Task: estimate the DFT (r2SCAN) result for vacancy-assisted K migration in Ru₂Al₃ (space group I4/mmm, No. 139) (substituting for Ru, as a complex with a vacant Ru site) (remark: not checked against measurements; may not be converged with the cell's size).
Answer: solute–vacancy binding energy (positive = attractive) 2.06 eV